Computed values

formula  system  functional  remark  result
amorphous indium gallium zinc oxide with an atomic ratio of In:Ga:Zn = 1:2:1  Ga atom (neighbours O at 1.83, 1.93 and 1.94 Å; nearest metal Ga at 2.95 Å; 1.74 Å from the defect) with the most spin in its sphere at an O vacancy (charge +1; the missing O was bonded to 3 Ga; nearest metals Ga at 1.7 Å, Ga at 1.9 Å, Ga at 2.6 Å, Ga at 3.4 Å and Zn at 3.4 Å)  LAK on r2SCAN geometries  a learned potential made the glass; this form is never the stable one in HSE06  N_s↑ − N_s↓ in the atom's PAW sphere 0.060 electrons; on-site p spin magnetisation within the PAW radius 0.074 electrons; local d spin magnetization in the PAW sphere 0.011 electrons
the reaction MoCp(CO)2(NO)* → MoCp(CO)2* + NO* on Mo(110)  -  harmonic transition-state theory on r2SCAN+rVV10//rev-vdW-DF2  the same calculation in rev-vdW-DF2 missed its lab check on barriers; an earlier saddle may be higher; it probably has a faster way to split  log10 of the forward rate constant in s⁻¹ at 200 °C 7.4; log10 of the forward rate constant in s⁻¹ at 300 °C 8.4; log10 of the forward rate constant in s⁻¹ at 400 °C 9.0; log10 of the reverse rate constant in s⁻¹ at 300 °C, per site at unit coverages 3.1; log10 of the reaction probability per incident gas molecule at 300 °C 0.0
H segregant at the Ta-terminated Ir(111)/WC-type TaN(0001) coincidence interface  1 solute per 1.02 nm², 16:13 surface unit cell match, twist angle 13.9°, TaN strain 2.7% and 2.7%  DFT-PBEsol  not checked against measurements; an idealized interface, with no sites tried inside the TaN  min E_seg vs. interstitial solute in bulk Ir (E_seg < 0: segregation favored) -1.12 eV
tungsten-doped β-Ga2O3 (C2/m) at a doping level of 6.3×10²⁰ cm⁻³ (1.67% of the gallium sites)  neutral dopant in a periodic supercell, site coordinated by 6 O, undoped r2SCAN lattice parameters, C_s site symmetry, without SOC  LAK on r2SCAN geometries  the same calculation in HSE06 missed its lab check; dopant states pin the Fermi level, so the carrier count is an estimate  E_F relative to the VB edge 3.534 eV; increase in the optical gap ΔE_g,opt 0.290 eV